DFT results

## a-SiO2 with an OH site density of 4.1 sites/nm², reaction OH* + Hhfac → hfac* + H2O (Hhfac = hexafluoroacetylacetone (enol)), 1.45 nm² supercell, gas pressure 10 Pa
transition-state theory on rev-vdW-DF2//r²SCAN+rVV10 results
remark: this method missed its lab check on sticking probabilities; one patch of a glass that a learned potential made; the slab has a lower form
Arrhenius parameter Ea for the rate constant from the adsorbed state at 250 °C: 1.09 eV
log10(k/s⁻¹) from the adsorbed state at 250 °C: 0.2
decadic logarithm of the reverse reaction rate constant, k in s⁻¹, at 250 °C: 4.9
log10 of the probability of reaction per gas-surface collision at 250 °C: -11.5